{"compound": "WSe2", "space_group": "P63/mmc", "system": "2H polytype, in tension along [10-10], other stresses relaxed", "method": "r2SCAN+rVV10", "volume change (at 30% tensile strain) [%]": 17.9, "volume change (at 32.5% tensile strain) [%]": 20.0}